ordered Sn0.375Si0.125Ge0.5 (No. 215), neutral Cu interstitial, 32 atoms per supercell, pure elements as reference by DFT-PBE → defect formation energy 1.5 eV
VMo2WSe8 (No. 187), neutral Se vacancy (site 2 of 4), 36 atoms per supercell, pure elements as reference by PBE+D3(BJ) → defect formation energy 1.7 eV
IrNb3 (No. 223), neutral Ir-on-Nb antisite, 32-atom host supercell, Nb-rich regime by DFT-PBEsol → defect formation energy 1.7 eV
Ag2CO3 (P21/m), neutral O vacancy (3-fold site), 36-atom cell, from the pure elements by SevenNet-0 (machine-learned potential) → defect formation energy 3.3 eV
SiSn (F-43m), neutral Si vacancy, 32-atom cell, Si-rich by DFT-PBEsol → defect formation energy 1.8 eV
ordered Bi2Se1.5Te1.5 (No. 8), neutral Te vacancy (site 1 of 3), 30 atoms per supercell, pure elements as reference by PET-MAD-S 1.6+D3(BJ) (machine-learned potential) → defect formation energy 1.9 eV
ZrN (No. 194), neutral N vacancy, 36-atom host supercell, N-rich regime by DFT (LDA) → defect formation energy 4.1 eV
Sc3AlN4 (C2/m), neutral Sc-on-Al antisite, 32-atom cell, from the pure elements by DFT-PBE (remark: doubtful: it includes the strain energy of another functional's geometry) → defect formation energy -1.7 eV
NbHfCN (No. 160), neutral Nb vacancy, 28 atoms per supercell, pure elements as reference by DFT-PBEsol → defect formation energy 3.7 eV
Ni20Mg3B6 (No. 225), neutral Ni interstitial, 29 atoms per supercell, pure elements as reference by MACE-MPA-0 (machine-learned potential) → defect formation energy 2.5 eV
ordered Hf0.25Zr0.5Ti0.25O2 (No. 82), neutral O vacancy (3-fold site), 24 atoms per supercell, pure elements as reference by DFT-PBE → defect formation energy 5.8 eV
Li2TaNbO6 (R3), neutral Li interstitial, 40-atom cell, from the pure elements by SCAN (remark: doubtful: it includes the strain energy of another functional's geometry) → defect formation energy -0.3 eV
Al2CTe (R3m), neutral C vacancy, 28-atom cell, from the pure elements by PET-OMat-S (machine-learned potential) → defect formation energy 0.7 eV
PtSnS2Se2 (No. 156), neutral Sn-on-S antisite (site 1 of 2), 24 atoms per supercell, pure elements as reference by PBE+D3(BJ) → defect formation energy 1.7 eV
W2B (I4/mcm), neutral B vacancy, 24-atom cell, W-rich by DFT-r2SCAN → defect formation energy 1.1 eV
HfSiC2 (No. 160), neutral Si-on-C antisite (next to 3 Hf and 1 Si), 28 atoms per supercell, pure elements as reference by DFT-PBEsol (remark: doubtful: a label or description may not fit the structure that was computed) → defect formation energy 1.6 eV
Ge3N4 (No. 220), neutral N interstitial, 28-atom host supercell, Ge-rich regime by DFT (LDA) (remark: doubtful: it includes the strain energy of another functional's geometry) → defect formation energy 4.1 eV
SiO2 (No. 182), neutral Si vacancy, 36-atom host supercell, O-rich regime by revPBE+D3 (remark: doubtful: it includes the strain energy of another functional's geometry) → defect formation energy 7.5 eV
NbRuSr2O6 (No. 87), neutral Sr vacancy, 30 atoms per supercell, pure elements as reference by DFT-PBEsol → defect formation energy 4.9 eV
B2 ScRh (Pm-3m), neutral Rh-on-Sc antisite, 32-atom cell, Rh-rich by r2SCAN+D3(BJ)-ATM → defect formation energy 0.2 eV
Ge2Si5 (No. 160), neutral Si vacancy (site 4 of 10), 42-atom host supercell, Ge-rich regime by PET-OMat-S (machine-learned potential) → defect formation energy 3.5 eV
NaLiY2O4 (P21), neutral O vacancy (site 1 of 4), 32-atom cell, from the pure elements by DFT-PBE (remark: doubtful: it includes the strain energy of another functional's geometry) → defect formation energy 6.5 eV
ordered WS1.5Te0.5 (No. 156), neutral W interstitial, 24 atoms per supercell, pure elements as reference by PBE+D3(BJ) → defect formation energy 4.3 eV
MnHfBe24 (No. 12), neutral Hf-on-Be antisite (site 6 of 10), 26 atoms per supercell, pure elements as reference by MACE-MPA-0 (machine-learned potential) → defect formation energy 0.8 eV